{"formula": "the gas-phase ion-pair formation e⁻ + HfCl3(OMe) → HfCl2(OMe)⁺ + Cl⁻ + e⁻", "xc": "B2GP-PLYP-D3(BJ)//ωB97X-D3(BJ)", "remark": "not checked against measurements", "0 K thermochemical threshold energy [eV]": 8.90}
{"formula": "the gas-phase ion-pair formation e⁻ + W(tBu)F5 → W(tBu)F4⁺ + F⁻ + e⁻", "xc": "PBE0-D3(BJ)//ωB97X-D3(BJ)", "remark": "not checked against measurements", "0 K thermochemical threshold energy [eV]": 8.70}
{"formula": "e + P(O)H2 → H + P(O)H+ + 2e (dissociative ionization, gas phase)", "xc": "B2GP-PLYP-D3(BJ)//ωB97X-D3(BJ)", "remark": "not checked against measurements", "0 K thermochemical threshold energy [eV]": 12.36}
{"formula": "gas-phase dissociative ionization e⁻ + Ni(MeCp)2 → Ni(MeCp) + MeCp⁺ + 2 e⁻", "xc": "r²SCAN-D4//ωB97X-D3(BJ)", "remark": "not checked against measurements; a ground state's spin is unsure", "0 K thermochemical threshold energy [eV]": 11.64}
{"formula": "e + AuS → Au+ + S- + e (ion-pair production, gas phase)", "xc": "r²SCAN-D4//ωB97X-D3(BJ)", "remark": "not checked against measurements; includes a large, rough spin-orbit shift", "0 K thermochemical threshold energy [eV]": 10.50}
{"formula": "the gas-phase dissociative electron attachment e⁻ + LaMe2(OH) → LaMe(OH) + CH3⁻", "xc": "ωB97M-V//ωB97X-D3(BJ)", "remark": "not checked against measurements", "0 K thermochemical threshold energy [eV]": 2.66}
{"formula": "gas-phase dissociative electron attachment e⁻ + In(vinyl) → In⁻ + C2H3", "xc": "B2GP-PLYP-D3(BJ)//ωB97X-D3(BJ)", "remark": "not checked against measurements; an atom's spin-orbit lowering may be too small", "0 K thermochemical threshold energy [eV]": 2.39}
{"formula": "gas-phase ion-pair formation e⁻ + SiMeCl2 → SiCl2⁻ + CH3⁺ + e⁻", "xc": "ωB97M-V//ωB97X-D3(BJ)", "remark": "not checked against measurements", "0 K thermochemical threshold energy [eV]": 10.56}
{"formula": "gas-phase dissociative ionization e⁻ + BH(NEt2) → B(NEt2) + H⁺ + 2 e⁻", "xc": "ωB97M-V//ωB97X-D3(BJ)", "remark": "not checked against measurements", "0 K thermochemical threshold energy [eV]": 16.30}
{"formula": "gas-phase dissociative ionization e⁻ + BH3(py) → BH2(py) + H⁺ + 2 e⁻", "case": "py: pyridine", "xc": "CCSD(T)//ωB97X-D3(BJ)", "remark": "not checked against measurements", "0 K thermochemical threshold energy [eV]": 16.63}
{"formula": "GeCl⁻ + Cl dissociation channel of electron attachment to an isolated GeCl2 molecule", "xc": "CCSD(T)//ωB97X-D3(BJ)", "remark": "not checked against measurements", "0 K thermochemical threshold energy [eV]": 2.73}
{"formula": "gas-phase ion-pair formation e⁻ + FeCp(OH) → FeCp⁺ + OH⁻ + e⁻", "xc": "PBE0-D3(BJ)//ωB97X-D3(BJ)", "remark": "not checked against measurements", "0 K thermochemical threshold energy [eV]": 9.41}
{"formula": "gas-phase EI fragmentation pathway Sb(CF3)Cl2 + e⁻ → [SbCl2]⁺ + CF3 + 2e⁻", "xc": "B2GP-PLYP-D3(BJ)//ωB97X-D3(BJ)", "remark": "not checked against measurements", "0 K thermochemical threshold energy [eV]": 10.48}
{"formula": "the gas-phase dissociative ionization e⁻ + ZnMe2(py) → ZnMe(py) + CH3⁺ + 2 e⁻", "case": "py: pyridine", "xc": "ωB97M-V//ωB97X-D3(BJ)", "remark": "not checked against measurements", "0 K thermochemical threshold energy [eV]": 12.78}
{"formula": "the gas-phase dissociative electron attachment e⁻ + SiFClI → SiClI + F⁻", "xc": "r²SCAN-D4//ωB97X-D3(BJ)", "remark": "not checked against measurements", "0 K thermochemical threshold energy [eV]": 1.62}
{"formula": "the gas-phase dissociative electron attachment e⁻ + SiF3(dmae) → SiF2(dmae) + F⁻", "case": "dmae: 2-dimethylaminoethoxo", "xc": "ωB97M-V//ωB97X-D3(BJ)", "remark": "not checked against measurements", "0 K thermochemical threshold energy [eV]": 3.56}
{"formula": "gas-phase dissociative ionization e⁻ + ZnMe(SiMe3) → Zn(SiMe3)⁺ + CH3 + 2 e⁻", "xc": "ωB97M-V//ωB97X-D3(BJ)", "remark": "not checked against measurements", "0 K thermochemical threshold energy [eV]": 8.88}
{"formula": "dipolar dissociation (DD) channel e⁻ + RuCl(NH2) → Cl⁻ + [Ru(NH2)]⁺ + e⁻ (gas phase)", "xc": "B2GP-PLYP-D3(BJ)//ωB97X-D3(BJ)", "remark": "not checked against measurements", "0 K thermochemical threshold energy [eV]": 7.82}
{"formula": "dissociative electron ionisation of an isolated POCl2 molecule giving neutral PCl2, O⁺ and 2 outgoing electrons", "xc": "CCSD(T)//ωB97X-D3(BJ)", "remark": "not checked against measurements", "0 K thermochemical threshold energy [eV]": 18.30}
{"formula": "gas-phase EI fragmentation pathway In(NH2)3 + e⁻ → [In(NH2)2]⁺ + NH2 + 2e⁻", "xc": "PBE0-D3(BJ)//ωB97X-D3(BJ)", "remark": "not checked against measurements", "0 K thermochemical threshold energy [eV]": 9.55}
{"formula": "gas-phase dissociative ionization e⁻ + B(O)Me → BMe⁺ + O + 2 e⁻", "xc": "CCSD(T)//ωB97X-D3(BJ)", "remark": "not checked against measurements", "0 K thermochemical threshold energy [eV]": 18.00}
{"formula": "e⁻ + C2F4 → [CF2]⁻ + CF2 (DEA, gas phase)", "case": "parent molecule: tetrafluoroethylene", "xc": "ωB97M-V//ωB97X-D3(BJ)", "remark": "not checked against measurements", "0 K thermochemical threshold energy [eV]": 2.65}
{"formula": "gas-phase dissociative ionization e⁻ + GeH2(thf) → GeH2 + THF⁺ + 2 e⁻", "case": "thf: tetrahydrofuran", "xc": "CCSD(T)//ωB97X-D3(BJ)", "remark": "not checked against measurements", "0 K thermochemical threshold energy [eV]": 10.18}
{"formula": "dissociative attachment (e + Li(OAc) → OAc⁻ + Li, gas phase)", "xc": "CCSD(T)//ωB97X-D3(BJ)", "remark": "not checked against measurements", "0 K thermochemical threshold energy [eV]": 2.02}